DFT results

Within LDA, Cd₃SnSe₄ in #221 is found to have a longitudinal speed of sound in a polycrystal of 4.072 km/s, a transverse speed of sound in a polycrystal of 2.147 km/s and an elastic Debye temperature of 253.8 K.
Ti₃Fe₃Ir₃In₂Ga in #44 was studied in PBEsol, where its longitudinal speed of sound in a polycrystal equals 5.466 km/s, its transverse speed of sound in a polycrystal equals 2.898 km/s and its elastic Debye temperature equals 400.0 K.
SrCa₄Bi₂O₂ in #25 was studied in PBEsol, where its longitudinal speed of sound in a polycrystal equals 4.243 km/s, its transverse speed of sound in a polycrystal equals 2.458 km/s and its elastic Debye temperature equals 279.7 K.
Within MACE-MPA-0 (machine-learned potential), W₆RhNi in #200 is found to have a longitudinal speed of sound in a polycrystal of 4.935 km/s, a transverse speed of sound in a polycrystal of 2.452 km/s and an elastic Debye temperature of 332.3 K.